Relaxed structures from a DFT study of W at the coincidence interface of Cu(111) with C-terminated 3C-SiC(-1-1-1)

They can include metastable forms and reference structures, such as a clean host or a free molecule. Learned potentials proposed many of the starting structures, and made any amorphous part.

A slab (C36Cu91Si36W, net moment 2.9 μB), relaxed in r2SCAN with the first 31 atoms held:
164
Lattice="8.8487 2.1895 0 -6.3205 6.5684 0 0 0 35.66" pbc="T T F"
C 0.001 0 13.914
C 5.888 1.47 13.917
C -2.095 2.189 13.915
C 0.859 2.925 13.917
C 3.794 3.649 13.915
C -1.263 5.109 13.92
C 1.683 5.848 13.915
C 4.634 6.553 13.917
C -3.376 7.29 13.915
Si -0.4 1.71 14.564
Si 2.542 2.425 14.586
Si 5.479 3.177 14.586
Si -2.523 3.885 14.578
Si 0.427 4.629 14.578
Si 3.36 5.345 14.586
Si -4.638 6.062 14.564
Si -1.692 6.812 14.578
Si 1.25 7.555 14.564
Cu 0.001 0 16.609
Cu 1.297 2.202 16.744
Cu 6.296 2.211 16.744
Cu 3.789 6.535 16.744
Cu -1.202 2.198 16.786
Cu 3.759 2.184 16.779
Cu 2.542 4.412 16.779
Cu 5.08 4.352 16.779
Cu -3.814 6.511 16.786
Cu 1.227 6.617 16.786
Cu -2.509 4.326 16.877
Cu 0.038 4.421 16.877
Cu -1.317 6.58 16.877
W -2.955 5.628 5.377
C -4.162 4.41 6.312
C -1.321 5.113 6.312
C -3.357 7.249 6.329
C -0.417 8.022 6.334
C 2.53 8.751 6.334
C 0.832 2.908 6.481
C 3.81 3.644 6.481
C 6.75 4.352 6.527
C 1.684 5.855 6.476
Si -0.401 1.631 6.904
Si 2.53 2.432 6.918
Si 5.497 3.09 6.904
Si 0.419 4.627 6.907
Si 3.375 5.357 6.906
Si 1.251 7.6 6.852
Si -2.504 3.804 7.091
Si -4.797 6.119 7.055
Si -1.556 6.92 7.056
C 2.533 2.418 8.843
C 0.407 4.628 8.837
C 3.386 5.364 8.837
C -0.421 1.707 8.87
C 5.478 3.165 8.87
C -2.528 3.9 8.926
C -4.622 6.077 8.903
C -1.693 6.802 8.904
C 1.267 7.537 8.852
Si 1.257 1.225 9.503
Si 4.217 1.958 9.504
Si 7.167 2.668 9.483
Si -0.823 3.397 9.51
Si 2.108 4.139 9.457
Si 5.05 4.848 9.509
Si -2.95 5.6 9.54
Si 0.02 6.334 9.499
Si 2.931 7.053 9.497
C 1.267 1.218 11.391
C 4.209 1.946 11.393
C 7.165 2.676 11.386
C -0.834 3.409 11.396
C 2.11 4.14 11.364
C 5.057 4.864 11.396
C -2.949 5.591 11.411
C -0.001 6.326 11.392
C 2.952 7.052 11.389
Si 5.9 1.465 12.023
Si -2.099 2.188 12.023
Si 8.848 2.189 12.015
Si 0.853 2.923 12.022
Si 3.79 3.65 12.023
Si -1.259 5.109 12.035
Si 1.684 5.841 12.02
Si 4.631 6.562 12.03
Si -3.372 7.296 12.03
Cu 0.018 1.449 18.833
Cu -5.07 5.825 18.832
Cu 1.263 8.044 18.833
Cu 2.539 1.444 18.871
Cu 5.059 1.477 18.89
Cu -1.25 3.643 18.9
Cu 1.283 3.634 18.89
Cu 3.793 3.646 18.888
Cu 6.326 3.661 18.87
Cu -2.536 5.824 18.9
Cu -0.003 5.848 18.901
Cu 2.514 5.834 18.871
Cu 5.038 5.827 18.889
Cu 1.262 0.717 20.917
Cu -2.533 2.915 20.945
Cu 0.008 2.904 20.938
Cu 2.535 2.903 20.945
Cu 5.059 2.922 20.946
Cu 7.588 2.916 20.918
Cu -3.806 5.099 20.937
Cu 1.263 5.098 20.946
Cu 3.78 5.1 20.945
Cu -2.526 7.291 20.945
Cu 0.002 7.302 20.94
Cu 2.521 7.295 20.918
Cu -1.265 5.101 20.953
Cu -1.268 2.176 22.997
Cu 1.261 2.171 22.998
Cu 3.792 2.176 23.006
Cu 6.32 2.182 22.998
Cu -2.538 4.369 23.002
Cu -0.006 4.363 23.002
Cu 2.52 4.362 23.006
Cu 5.049 4.37 23.005
Cu -3.8 6.556 22.997
Cu -1.266 6.559 23.002
Cu 1.259 6.557 22.997
Cu 3.779 6.556 22.998
Cu 2.523 8.745 22.993
Cu -0.008 1.445 25.064
Cu 2.521 1.445 25.066
Cu 5.051 1.446 25.066
Cu -1.275 3.635 25.065
Cu 1.253 3.632 25.066
Cu 3.783 3.636 25.067
Cu 6.312 3.637 25.064
Cu -5.066 5.825 25.063
Cu -2.537 5.827 25.065
Cu -0.008 5.824 25.065
Cu 2.518 5.824 25.064
Cu 5.045 5.828 25.065
Cu 1.257 8.015 25.064
Cu 1.253 0.708 27.121
Cu -2.542 2.899 27.122
Cu -0.014 2.897 27.122
Cu 2.515 2.899 27.122
Cu 5.044 2.899 27.122
Cu 7.572 2.899 27.12
Cu -3.803 5.09 27.122
Cu -1.276 5.087 27.123
Cu 1.252 5.086 27.123
Cu 3.78 5.089 27.122
Cu -2.538 7.278 27.123
Cu -0.01 7.276 27.123
Cu 2.516 7.277 27.121
Cu -1.278 2.166 29.164
Cu 1.251 2.167 29.164
Cu 3.779 2.167 29.164
Cu 6.308 2.165 29.163
Cu -2.54 4.357 29.165
Cu -0.012 4.355 29.166
Cu 2.516 4.356 29.164
Cu 5.043 4.356 29.164
Cu -3.804 6.547 29.164
Cu -1.276 6.545 29.166
Cu 1.253 6.544 29.165
Cu 3.781 6.547 29.164
Cu 2.516 8.735 29.163

A slab (C36Cu90Si36W, net moment 2.9 μB), relaxed in r2SCAN with the first 31 atoms held:
163
Lattice="8.8487 2.1895 0 -6.3205 6.5684 0 0 0 35.66" pbc="T T F"
C 0.001 0 13.914
C 5.888 1.47 13.917
C -2.095 2.189 13.915
C 0.859 2.925 13.917
C 3.794 3.649 13.915
C -1.263 5.109 13.92
C 1.683 5.848 13.915
C 4.634 6.553 13.917
C -3.376 7.29 13.915
Si -0.4 1.71 14.564
Si 2.542 2.425 14.586
Si 5.479 3.177 14.586
Si -2.523 3.885 14.578
Si 0.427 4.629 14.578
Si 3.36 5.345 14.586
Si -4.638 6.062 14.564
Si -1.692 6.812 14.578
Si 1.25 7.555 14.564
Cu 0.001 0 16.609
Cu 1.297 2.202 16.744
Cu 6.296 2.211 16.744
Cu 3.789 6.535 16.744
Cu -1.202 2.198 16.786
Cu 3.759 2.184 16.779
Cu 2.542 4.412 16.779
Cu 5.08 4.352 16.779
Cu -3.814 6.511 16.786
Cu 1.227 6.617 16.786
Cu -2.509 4.326 16.877
Cu 0.038 4.421 16.877
Cu -1.317 6.58 16.877
W 4.207 1.979 5.377
C 3 0.761 6.312
C 5.842 1.464 6.312
C 0.843 2.913 6.334
C 3.806 3.6 6.329
C 6.746 4.373 6.334
C -0.003 0.017 6.476
C -4.196 4.374 6.481
C -1.256 5.082 6.528
C 1.675 5.827 6.481
Si -0.435 1.762 6.853
Si -2.509 3.82 6.905
Si 0.441 4.551 6.905
Si 3.373 5.351 6.918
Si -4.632 6.087 6.906
Si 1.262 7.545 6.906
Si 2.365 2.47 7.055
Si 5.607 3.271 7.055
Si -1.663 6.724 7.092
C 3.377 5.337 8.843
C -4.621 6.094 8.836
C 1.248 7.546 8.836
C -0.419 1.699 8.852
C 2.54 2.429 8.904
C 5.471 3.152 8.904
C -2.527 3.896 8.871
C 0.422 4.628 8.871
C -1.688 6.82 8.926
Si 1.245 1.214 9.497
Si 4.212 1.952 9.539
Si 7.184 2.684 9.497
Si -0.838 3.398 9.486
Si 2.1 4.146 9.504
Si 5.062 4.877 9.505
Si -2.958 5.578 9.51
Si 0.016 6.317 9.51
Si 2.95 7.057 9.455
C 1.266 1.213 11.389
C 4.211 1.946 11.411
C 7.166 2.674 11.389
C -0.837 3.407 11.389
C 2.111 4.141 11.393
C 5.058 4.864 11.393
C -2.953 5.592 11.396
C 0.001 6.331 11.396
C 2.951 7.056 11.362
Si 5.9 1.465 12.03
Si -2.097 2.191 12.022
Si 0.848 2.92 12.023
Si 3.793 3.652 12.031
Si -1.262 5.106 12.028
Si 1.686 5.846 12.022
Si -6.319 6.566 12.014
Si 4.63 6.564 12.023
Si -3.375 7.292 12.03
Cu 0.018 1.449 18.833
Cu -5.069 5.824 18.832
Cu 1.264 8.044 18.833
Cu 2.539 1.443 18.87
Cu 5.061 1.478 18.889
Cu -1.25 3.643 18.9
Cu 1.283 3.633 18.89
Cu 3.793 3.646 18.887
Cu 6.327 3.662 18.871
Cu -2.535 5.824 18.901
Cu -0.003 5.848 18.901
Cu 2.514 5.834 18.871
Cu 5.038 5.827 18.889
Cu 1.262 0.715 20.916
Cu -2.532 2.915 20.946
Cu 0.007 2.902 20.939
Cu 2.535 2.901 20.945
Cu 5.058 2.921 20.946
Cu 7.587 2.915 20.918
Cu -3.805 5.1 20.938
Cu 1.264 5.096 20.946
Cu 3.781 5.098 20.944
Cu -2.525 7.291 20.945
Cu 0.003 7.302 20.939
Cu 2.521 7.294 20.918
Cu -1.264 5.101 20.954
Cu -1.269 2.176 22.998
Cu 1.263 2.169 22.999
Cu 3.793 2.176 23.012
Cu 6.318 2.182 22.998
Cu -2.537 4.371 23.003
Cu -0.003 4.362 23.003
Cu 2.522 4.359 23.005
Cu 5.048 4.371 23.006
Cu -3.798 6.558 22.996
Cu -1.264 6.56 23.003
Cu 1.261 6.556 22.994
Cu 3.782 6.557 22.994
Cu 2.522 8.745 22.989
Cu -0.009 1.441 25.061
Cu 2.525 1.445 25.076
Cu 5.051 1.446 25.076
Cu -1.273 3.633 25.063
Cu 1.261 3.626 25.064
Cu 3.785 3.631 25.076
Cu 6.306 3.633 25.062
Cu -5.064 5.827 25.056
Cu -2.534 5.833 25.064
Cu -0.004 5.822 25.063
Cu 2.522 5.821 25.057
Cu 5.046 5.829 25.062
Cu 1.255 8.012 25.056
Cu 1.261 0.712 27.119
Cu -2.539 2.894 27.111
Cu -0.01 2.899 27.112
Cu 7.57 2.898 27.106
Cu -3.799 5.091 27.108
Cu -1.277 5.087 27.113
Cu 1.255 5.08 27.109
Cu 3.783 5.08 27.119
Cu -0.016 7.278 27.121
Cu 2.518 7.276 27.105
Cu 2.537 2.885 27.157
Cu 5.027 2.886 27.155
Cu -2.535 7.3 27.159
Cu 1.229 2.165 29.131
Cu 6.335 2.163 29.129
Cu 2.507 4.378 29.132
Cu 5.057 4.377 29.132
Cu -3.816 6.526 29.131
Cu -1.259 6.522 29.134
Cu -1.284 2.166 29.159
Cu -0.006 4.347 29.162
Cu -2.535 4.364 29.161
Cu 1.252 6.549 29.159
Cu 3.78 6.541 29.157
Cu 2.524 8.734 29.157
